cubic lithium bismuthide in Fm-3m, #225 by RPBE → V/N 20 Å³ per atom
ordered Sc0.5In0.5N in R-3m, #166 by GGA-PBEsol → average electronic part of the relative permittivity 8.927, wavenumber of the lowest-lying optical phonon at the Brillouin zone centre (negative if imaginary) 130.1 cm^-1
FeGa3 in P42/mnm, +1% biaxial strain in the (001) plane by r²SCAN (remark: doubtful) → average electron effective mass 1.01 mₑ
ordered Sn0.5Si0.5O2 in P21/c, #14, ε = +2% along [100], all other strain components zero by HSE06@PBE → calculated E_gap 3.7 eV
AlNb in P-6m2, #187 by GGA-PBE (remark: without LO-TO splitting) → highest optical phonon frequency at Γ 332 cm^-1
dihafnium nitride (Hf2N) in P42/mnm, #136, (110) biaxial strain, ε∥ = +2.4%, ε⊥ = 0 by GGA-PBEsol → mean density of states in a window of roughly ±0.2 eV centred on EF 0.438 states/eV per atom, E_strain 26.01 meV atom⁻¹, mean in-plane normal stress in the tension-positive convention 11.04 GPa
In3Ru in P42/mnm, #136, -1.5% [110] uniaxial strain by GGA-PBE → average strain perpendicular to the loading direction 0.456 %
PtSnZr2S8 in C2/c, #15 by GGA-PBE (remark: doubtful) → harmonic mean of the directional hole effective masses 0.736 mₑ
B1 indium(III) nitride by r²SCAN → calculated direct band gap 1.267 eV; vs expt.: InN (P63mc): band gap = 0.7 eV (300 K, direct)
CrZrP in Pnma, #62 by GGA-PBE → a 6.405 Å, b-axis lattice constant 3.704 Å, c-axis length 7.580 Å
TiZrBa2O6 in P4mm, #99, +2% [100] uniaxial strain by rigid-ion Morse (force field) (remark: doubtful) → V/N 14 Å³ per atom
MoW3S4Se4 in Cm, #8, applied [001]–[010] shear of +1.5% by GGA-PBEsol → calculated direct band gap 1.263 eV